Calculated properties

bare Ru(10-10), reaction MoCl5 → MoCl4* + Cl* at a full inhibitor layer of (dimethylamino)trimethylsilane (bound by SiMe3(NMe2) → SiC5H14N* + ½ H2; 2.2 per nm²), less one molecule per cell,, 0.92 nm² cell, gas at 10 Pa by transition-state theory on optB88-vdW//r²SCAN+rVV10 (remark: not checked against measurements; its electronic state is in doubt; r2SCAN+rVV10's magnetism here may be an artefact; the product can fall back, so it assumes a further step that takes 1 s; with estimated vibrations) => log10 of net reaction events per site per second at 250 °C, disregarding competing reactions 1.1, log10 of net reaction events per site per second at 400 °C, disregarding competing reactions 1.0, log10 of net reaction events per site per second at 550 °C, disregarding competing reactions 0.9